Computed values

According to r²SCAN, HfTiN2O (I4mm) has a density of 5.737 g/cm³, a mean distance to the nearest neighbour of 1.927 Å, a lattice constant a of 3.881 Å, a lattice constant c of 10.39 Å and a mean distance from the Ti site to its 5 nearest neighbours of 1.997 Å.
At the HSE06 level, Pb4SSeTe2 (R-3m) shows a calculated smallest direct gap of 1.039 eV.
According to HSE06, Mg3CdO4 (P3m1) (on the lattice of Mg3ZnO4) has a calculated band gap of 2.73 eV.
According to CHGNet 0.3.0 (machine-learned potential), Cd2SSe (I41/amd, #141) has a volume of 22.4 Å³ per atom.
According to PET-OMat-S (machine-learned potential), Zr2Cu4ZnAl (P-3m1, #164) has an energy of formation of -0.30 eV per atom.
According to HSE06, L12 ZrRh3 (Pm-3m, #221) (+2.4% biaxial strain in the (111) plane) has a lowest optical phonon at the zone centre (negative if imaginary) of 144.3 cm⁻¹.
According to r²SCAN+D3(BJ), Te4Sb3AsCl4 (Cm, #8) (remark: without LO-TO splitting) has a top optical phonon of 217 cm⁻¹.
According to r²SCAN, RuRhP (F-43m, #216) has an elastic constant C44 of 33.89 GPa, a Poisson's ratio (Hill average) of 0.371, a longitudinal speed of sound in a polycrystal of 6.113 km/s, a transverse speed of sound in a polycrystal of 2.765 km/s and an elastic Debye temperature of 385.5 K.
According to LDA, PtAuCuZn (Pmmm, #47) has a density of states within about 0.2 eV of the Fermi level of 0.173 states/eV per atom and a mean Fermi velocity of 8.148 10⁵ m/s.
At the LDA level, GeSn2 (P3m1, #156) (+4.5% uniaxial strain along [0001], other dimensions held) shows a density of states within about 0.4 eV of the Fermi level of 0.165 states/eV per atom.
At the GGA-PBEsol level, VMnIrNi (Pmmm) (remark: doubtful) shows a volume of 12.0 Å³ per atom.
According to WC, CaHOF (R3m, #160) (+1.6% biaxial strain in the (0001) plane, other dimensions held) has an energy relative to the unstrained cell of 2.835 meV/atom and a mean in-plane stress, positive in tension of 2.152 GPa.
At the MACE-MPA-0 (machine-learned potential) level, In4AlAs5 (R3m, #160) (remark: without LO-TO splitting) shows a top optical phonon of 328 cm⁻¹.
According to GGA-PBEsol, HgZn4Se4Te (Imm2, #44) has a shear modulus (Hill average) of 23.53 GPa, a Young's modulus (Hill average) of 62.29 GPa, a Poisson's ratio (Hill average) of 0.324, a longitudinal speed of sound in a polycrystal of 3.841 km/s and a transverse speed of sound in a polycrystal of 1.961 km/s.
According to HISS, TiN (P-6m2, #187) has a net moment of 0.49 μB per atom.
According to PET-OMAD-S+D3(BJ) (machine-learned potential), Ba3CaTe4 (P4/mmm) has a volume of 37.7 Å³ per atom.
At the r²SCAN level, TaIn2 (P4/mmm, #123) shows a lattice constant a of 2.990 Å, a lattice constant c of 7.202 Å, a density of 10.59 g/cm³, a mean distance to the nearest neighbour of 2.892 Å and a mean distance from Ta to its 12 nearest neighbours of 3.021 Å.
At the r²SCAN level, PdSbAs (Pmn21, #31) (+0.8% biaxial strain in the (001) plane) (remark: without LO-TO splitting) shows a top optical phonon of 221 cm⁻¹.
According to HSE12, YLuV2Se8 (I-4, #82) (+1.5% biaxial strain in the (001) plane) has a calculated band gap of 1.16 eV.
At the Stillinger-Weber (force field) level, Hg2Zn4S3Se3 (P3m1) (-2% uniaxial strain along [0001]) shows a lowest optical phonon at the zone centre (negative if imaginary) of 32.20 cm⁻¹.
According to GGA-PBEsol, RbKAuAs (P21/m, #11) has an elastic Debye temperature of 144.0 K.
According to BEEF-vdW, CdTiBr6 (R-3) has a mean electron mass of 1.16 electron masses.
According to mBEEF, Ba3GeS5 (P-43m) has a mean electron mass of 0.69 electron masses.
According to SCAN, Ag3AsO4 (P-43n, #218) (+1% biaxial strain in the (001) plane) has a density of states within about 0.4 eV of the Fermi level of 0.267 states/eV per atom.
According to GGA-PBEsol, Ti4C5 (I4/m, #87) (on the lattice of Ti4N5) (remark: without LO-TO splitting) has a top optical phonon of 687 cm⁻¹.
At the GGA-PBEsol level, Mo3IrCuAl3 (P3m1, #156) shows a volume of 15.4 Å³ per atom.
According to HSE06, Zn2SSe (P-4m2) (at 3 GPa) has a lattice constant a of 3.883 Å, a lattice constant c of 10.96 Å, a density of 4.857 g/cm³, a mean distance to the nearest neighbour of 2.366 Å, a shortest distance from S to its first shell of neighbours of 2.335 Å and a longest distance from S to its first shell of neighbours of 2.335 Å.
At the optPBE-vdW level, MgPtPd2 (P4/mmm, #123) (-1% biaxial strain in the (001) plane) shows a lowest optical phonon at the zone centre (negative if imaginary) of 118.1 cm⁻¹.
At the HSE06 level, NiAlF6 (C2/m) shows a largest spin moment on one atom of 0.913 μB.
According to GGA-PBEsol, RuNiGaMg (Pmmm, #47) has a Poisson's ratio (Hill average) of 0.273, a longitudinal speed of sound in a polycrystal of 5.850 km/s, a transverse speed of sound in a polycrystal of 3.268 km/s and an elastic Debye temperature of 458.1 K.
In the lab, RhAs (B31, Pnma) shows a band gap of 0 eV (a metal, no gap). At the HISS level, RhAs (P63/mmc, #194) shows a calculated band gap of 0.00 eV.
At the PET-OMat-S (machine-learned potential) level, WCo3AlCu (I4/mmm, #139) shows a transverse speed of sound in a polycrystal of 2.817 km/s and an elastic Debye temperature of 409.5 K.